Simulation summary

According to r2SCAN meta-GGA, a neutral In-on-Hf antisite defect (In_Hf) (14-fold site) in Hf6PtIn2 (P-62m) (supercell size: 27 atoms, reference: pure elements) has a defect formation enthalpy ΔHf of 0.24 eV.
At the r²SCAN+D3(BJ) level, a neutral P-on-Sb antisite defect (P_Sb) (site 2 of 5) in In5AlPSb5 (P1) (supercell size: 36 atoms, reference: pure elements) shows a defect formation enthalpy ΔHf of -0.09 eV.